Simulation summary

C13H10N4O5 (space group C2, No. 5) | HISS (remark: doubtful: the k-points may have missed a band edge, or a crossing of bands) | effective mass of electrons 3.45 m₀
Mg2Zn5STe6 (space group Cm, No. 8) | vdW-DF-cx | effective mass of electrons 0.13 m₀
RbKNaP (space group P6_3mc, No. 186) | HSE | effective mass of electrons 0.17 m₀
NaScAg2Cl6 (space group R3, No. 146), at a pressure of 6 GPa | GGA-PBEsol (remark: doubtful) | effective mass of electrons 2.45 m₀
C10H6Cl2N2S2 (space group P-1, No. 2) | PBEsol+D3(BJ) | effective mass of electrons 1.10 m₀
tetragonal perovskite SrSnO3, +3% (001) biaxial strain | HSE | effective mass of electrons 0.27 m₀
C5H3I2N (space group Fmm2), +1.5% uniaxial strain along [100], other dimensions held | r2SCAN+D3(BJ) | effective mass of electrons 0.88 m₀
Cu2HPS4 (space group P1, No. 1) | PBEsol+D3(BJ) | effective mass of electrons 0.48 m₀
BaAl4O7 (space group C2/c, No. 15), +2.4% [001] uniaxial strain | GGA-PBEsol | effective mass of electrons 0.41 m₀
ordered MgSe0.125Te0.875 (space group Fmm2, No. 42), -1.5% (100) biaxial strain | r2SCAN+D3(BJ) | effective mass of electrons 0.25 m₀
ferroelectric orthorhombic HfO2 | GGA-PBEsol | effective mass of electrons 1.86 m₀
BaCuTeF (space group P4/nmm, No. 129), with the lattice vectors of BaCuSeF | r2SCAN+D3(BJ) | effective mass of electrons 0.33 m₀
InSiTe3, sheet, -1.5% biaxial strain in its plane | GGA-PBEsol | effective mass of electrons 0.30 m₀
Sb2O3 (space group P6_3mc, No. 186), at a pressure of 8 GPa | HSE | effective mass of electrons 0.36 m₀
Rb2AgTlF6 (space group C2/m, No. 12), -1% [100] uniaxial strain | GGA-PBEsol | effective mass of electrons 0.51 m₀
SrMoS4 (space group I4_1/amd, No. 141), +4.5% biaxial strain parallel to (001), zero out-of-plane strain | vdW-DF-cx | effective mass of electrons 0.65 m₀
C4H12CuN2O4 (space group P2_1/c, No. 14) | PBEsol+D3(BJ) | effective mass of electrons 4.71 m₀
Hf2Sn3S6Se4 (space group P3m1, No. 156), at a pressure of 2 GPa | rev-vdW-DF2 | effective mass of electrons 0.50 m₀
BaZnO2 (space group P3121), -2.4% biaxial strain in the (10-10) plane, other dimensions held | optB88-vdW | effective mass of electrons 0.38 m₀
CsCdCO3H (space group P-6m2, No. 187) | vdW-DF-cx | effective mass of electrons 0.32 m₀
CsIO3 (space group R3m, No. 160), -2.4% (0001) biaxial strain | mBJ | effective mass of electrons 0.59 m₀
SrTaCl7 (space group P2_1/m, No. 11) | r²SCAN (remark: doubtful) | effective mass of electrons 2.41 m₀
Al4CO4 (space group Cmc2_1, No. 36), +2.25% shear deformation between [010] and [100] | DFT-LDA | effective mass of electrons 0.39 m₀
Ba8Sn3GeP8 (space group P1, No. 1) | r²SCAN | effective mass of electrons 0.53 m₀